Computed values

| formula | symmetry | system | functional | E_surf [J m⁻²] |
|---|---|---|---|---|
| CaNd₃O₁₂Ru₄ (001) | Pm | - | r²SCAN | 1.46 |
| CrN₃Ti₂ (131) | C2/m | - | r²SCAN | 1.34 |
| B₂BiInO₆ (101̄7) | R3̄ | - | r²SCAN | 0.70 |
| GaLaTe₂ (001) | P2₁/m | - | r²SCAN+rVV10 | 0.60 |
| BaLaMgO₆Sb (112) | Pc | - | r²SCAN | 1.30 |
| CrMnSi₂ (102̄) | P2₁ | - | r²SCAN+rVV10 | 2.30 |
| Ga₂GeNi₃ (101̄0) | P6̄m2 | spin-unpolarized | r²SCAN | 1.59 |
| Cs2LiAlAs2 | Cmce | (010) surface | r²SCAN+rVV10 | 0.16 |